Simulation summary

r2SCAN+rVV10 run on NaLi3TiO4 [I4_1/a, no. 88] finished: electron self-trapping energy = 0.99 eV, depth of the self-trapped electron's level = 2.35 eV, depth of the level of an electron self-trapped on Ti = 2.35 eV
DFT (r2SCAN) run on KTaO3 [Pm-3m] (remark: no self-trapped carrier was found) finished: electron self-trapping energy = 0.00 eV
DFT (r2SCAN) run on MgAl2Si10O24 [P1, no. 1] finished: electron self-trapping energy = 1.12 eV, depth of the self-trapped electron's level = 3.19 eV, depth of the level of an electron self-trapped on Mg = 3.19 eV
DFT (r2SCAN) run on Sr2Si3O8 [P2_1/c, no. 14] finished: electron self-trapping energy = 0.51 eV, depth of the self-trapped electron's level = 3.55 eV
DFT (r2SCAN) run on In2WO6 [P321, no. 150] finished: electron self-trapping energy = 0.29 eV, depth of the self-trapped electron's level = 0.89 eV
r2SCAN+rVV10 run on CaTc2O8 [P-3m1] finished: electron self-trapping energy = 0.40 eV, depth of the self-trapped electron's level = 1.27 eV, self-trapping energy of an electron on a metal or metalloid = 0.40 eV
DFT (r2SCAN) run on SnSi2O6 [C2, no. 5] finished: electron self-trapping energy = 0.35 eV, depth of the self-trapped electron's level = 1.70 eV, self-trapping energy of an electron on a metal or metalloid = 0.35 eV
DFT (r2SCAN) run on LiCaBiMoO6 [Pna2_1, no. 33] finished: electron self-trapping energy = 1.04 eV, depth of the self-trapped electron's level = 2.15 eV, self-trapping energy of an electron on a metal or metalloid = 1.04 eV